Simulation summary

monoclinic HfO2, barium–hydrogen defect pair (Ba(Hf)–H(i)), charge 0, spin 1/2, about C1 symmetry, nucleus: Hf with 7 O at 1.98 to 2.35 Å, 2.28 Å from the atom with the most spin
functional: HSE06
remark: this charge is never the stable one
Voronoi spin population of the atom: -0.013 electrons
Ns↑ − Ns↓ in the atom's PAW sphere: -0.001 electrons
p contribution to the site's PAW-sphere spin magnetisation: -0.001 electrons
d-projected spin magnetization within the atom's PAW sphere: -0.012 electrons

4H-SiC, beryllium–germanium defect pair (Be(Si)–Ge(Si)), 4H polytype, charge -1, spin 1/2, on the hexagonal site of Si and the hexagonal site of Si, about C1 symmetry, nucleus: C with 1 Be at 1.83 Å, 2 Si at 1.84 Å and 1 Ge at 1.94 Å, 3.11 Å from the atom with the most spin
functional: r2SCAN on HSE06 geometries
Voronoi spin population of the atom: 0.085 electrons